Calculated properties

Within HSE06, RbCeNiSe3 (space group Cmcm, no. 63) is found to have a calculated smallest direct gap of 1.18 eV.
MgRh2 (space group Cm) was studied in r²SCAN, where its ε_2 at 3 eV excluding the intraband (Drude) term equals 12 and its ε_2 at 5 eV excluding the intraband (Drude) term equals 5.7.
Within r²SCAN, IrPt2Zn8 (space group Immm, no. 71) is found to have a L* of 80, a redness (a*) of -1, a colour coordinate b* of 8 and a colour coordinate C* (CIELAB) of 8.
CoSi4 (space group P3_121, no. 152) was studied in r²SCAN, where its Co 3d partial density of states at the Fermi level per eV per Co atom equals 0.31 and its Si 3p partial density of states at the Fermi level per eV per Si atom equals 0.20.